MACE-MPA-0 (machine-learned potential) run on Ge2 Hf1 Ta2(101) slab (space group P4/mbm), 12.5 Å film finished: E_surf = 1.97 J/m2
LDA run on ordered Cd₀.₅Zn₁.₅SiO₄ (space group Imm2), substitutional tin impurity at the silicon site, 1 in 4 (remark: doubtful: it includes the strain energy of another functional's geometry) finished: substitution energy E_sub = 3.11 eV
HSEsol+SOC run on Cd1 Mg1 Te3 Zn1(100) slab (space group Imm2), 8.9 Å film (remark: doubtful: it includes the strain energy of another functional's geometry) finished: E_surf = 0.32 J/m2
TM run on In1 Sc3 Zn2 (space group P4/mmm) finished: electronic density of states near the Fermi level (within about 0.2 eV) = 0.742 states/eV per atom
HSE run on Co1 Pt5(110) slab (space group P4/mmm), 7.7 Å film (remark: doubtful: it includes the strain energy of another functional's geometry) finished: E_surf = 1.97 J/m2
revTPSS run on Ce1 Ir1 Sb1 (space group Pnma), neutral missing cerium atom, 24-atom cell, from the pure elements (remark: doubtful: it includes the strain energy of another functional's geometry) finished: formation energy E_f = 4.23 eV
HLE17 run on Al2 Ga4 N5 P1 (space group Cm), neutral missing gallium atom (site 1 of 4), 36-atom cell (remark: doubtful: the moment doesn't fit the electron count, so bands are partly filled on this k-mesh) finished: net magnetic moment of the simulation cell (spin only) = 2.339 μB, maximum local spin moment = 0.558 μB
r²SCAN run on Cr1 N2 Nb2 Ru1(110) slab (space group P4mm), 8.5 Å film finished: E_surf = 2.01 J/m2